DFT results

When V6O11F [C2] is calculated with r2SCAN+U, the states at the Fermi level per eV per atom of its element (V 3d) is 0.55, the states at the Fermi level per eV per atom of its element (O 2p) is 0.036 and the states at the Fermi level per eV per atom of its element (F 2p) is 0.009.
When Zr<sub>6</sub>MoAu [I4/mmm] is calculated with r²SCAN, the states at the Fermi level per eV per atom of its element (Zr 4d) is 0.90, the states at the Fermi level per eV per atom of its element (Mo 4d) is 0.82 and the states at the Fermi level per eV per atom of its element (Au 5d) is 0.14.
We ran r²SCAN on Sc<sub>4</sub>C<sub>2</sub>S [Cmcm] and found that its states at the Fermi level per eV per atom of its element (Sc 3d) is 0.55, its states at the Fermi level per eV per atom of its element (C 2p) is 0.047 and its states at the Fermi level per eV per atom of its element (S 3p) is 0.017.
We ran r2SCAN+rVV10 on Ba<sub>2</sub>Sb<sub>3</sub> [Immm] and found that its states at the Fermi level per eV per atom of its element (Ba 5d) is 0.21, its states at the Fermi level per eV per atom of its element (Sb 5s) is 0.048 and its states at the Fermi level per eV per atom of its element (Sb 5p) is 0.47.
When Ca<sub>4</sub>RhAu [C2/c] is calculated with r²SCAN, the states at the Fermi level per eV per atom of its element (Ca 3d) is 0.38, the states at the Fermi level per eV per atom of its element (Rh 4d) is 0.19 and the states at the Fermi level per eV per atom of its element (Au 5d) is 0.031.
We ran r²SCAN on Ni2CoAl [I4/mmm] and found that its states at the Fermi level per eV per atom of its element (Ni 3d) is 0.28, its states at the Fermi level per eV per atom of its element (Co 3d) is 0.57 and its states at the Fermi level per eV per atom of its element (Al 3p) is 0.21.
We ran r2SCAN+rVV10 on Ca2Pd3Bi4 [I4/mmm] and found that its states at the Fermi level per eV per atom of its element (Ca 3d) is 0.29, its states at the Fermi level per eV per atom of its element (Pd 4d) is 0.26, its states at the Fermi level per eV per atom of its element (Bi 6s) is 0.032 and its states at the Fermi level per eV per atom of its element (Bi 6p) is 0.49.
When Pd4GaAs [Pnma] is calculated with r²SCAN, the states at the Fermi level per eV per atom of its element (Pd 4d) is 0.14, the states at the Fermi level per eV per atom of its element (Ga 4s) is 0.052, the states at the Fermi level per eV per atom of its element (Ga 4p) is 0.21, the states at the Fermi level per eV per atom of its element (As 4s) is 0.054 and the states at the Fermi level per eV per atom of its element (As 4p) is 0.29.
When Y<sub>3</sub>AuIn<sub>2</sub> [P4/mmm] is calculated with r²SCAN, the states at the Fermi level per eV per atom of its element (Y 4d) is 0.76, the states at the Fermi level per eV per atom of its element (Au 5d) is 0.097, the states at the Fermi level per eV per atom of its element (In 5s) is 0.039 and the states at the Fermi level per eV per atom of its element (In 5p) is 0.28.
We ran r²SCAN on YRhSi<sub>3</sub> [I4mm] and found that its states at the Fermi level per eV per atom of its element (Y 4d) is 0.28, its states at the Fermi level per eV per atom of its element (Rh 4d) is 0.25 and its states at the Fermi level per eV per atom of its element (Si 3p) is 0.21.
When CoRhP [P4/nmm] is calculated with r²SCAN, the states at the Fermi level per eV per atom of its element (Co 3d) is 0.91, the states at the Fermi level per eV per atom of its element (Rh 4d) is 0.57 and the states at the Fermi level per eV per atom of its element (P 3p) is 0.11.
When FeNiIrZn [I-4m2] is calculated with r²SCAN, the states at the Fermi level per eV per atom of its element (Fe 3d) is 0.35, the states at the Fermi level per eV per atom of its element (Ni 3d) is 0.44, the states at the Fermi level per eV per atom of its element (Ir 5d) is 0.30 and the states at the Fermi level per eV per atom of its element (Zn 3d) is 0.011.
When CaMgCu [P-62m] is calculated with r²SCAN, the states at the Fermi level per eV per atom of its element (Ca 3d) is 0.56 and the states at the Fermi level per eV per atom of its element (Cu 3d) is 0.052.
When Ag<sub>5</sub>BrCl<sub>5</sub> [C2/m] is calculated with r²SCAN, the states at the Fermi level per eV per atom of its element (Ag 4d) is 0.36, the states at the Fermi level per eV per atom of its element (Br 4p) is 0.50 and the states at the Fermi level per eV per atom of its element (Cl 3p) is 0.34.
We ran r²SCAN on La<sub>2</sub>AgZn<sub>3</sub> [Fmmm] and found that its states at the Fermi level per eV per atom of its element (La 5d) is 1.28, its states at the Fermi level per eV per atom of its element (La 4f) is 0.14, its states at the Fermi level per eV per atom of its element (Ag 4d) is 0.047 and its states at the Fermi level per eV per atom of its element (Zn 3d) is 0.011.
When BaRuIrP<sub>2</sub> [I-4m2] is calculated with r²SCAN, the states at the Fermi level per eV per atom of its element (Ba 5d) is 0.42, the states at the Fermi level per eV per atom of its element (Ru 4d) is 0.34, the states at the Fermi level per eV per atom of its element (Ir 5d) is 0.23 and the states at the Fermi level per eV per atom of its element (P 3p) is 0.19.